RhLi7 (P21/m) | r²SCAN | calculated band gap Eg: 0.00 eV
Ba3ZnTa2O9 (P-3m1) | DD-r2SCANH with spin-orbit coupling | calculated band gap Eg: 5.77 eV
NaK5S3 (P3m1) | HSEsol | calculated band gap Eg: 3.22 eV
amakinite (ferrous hydroxide) | HSE | calculated band gap Eg: 2.90 eV
Li3BiS3 (R-3) | HSE | calculated band gap Eg: 3.16 eV
WICl (P1), ISPIN = 1 | r2SCAN+rVV10 | calculated band gap Eg: 1.97 eV
KRbO (Pnma) | DD-r2SCANH with spin-orbit coupling | calculated band gap Eg: 5.31 eV
AgTbBaTe3 (Cmcm) | HSE (remark: 4f levels left out) | calculated band gap Eg: 1.34 eV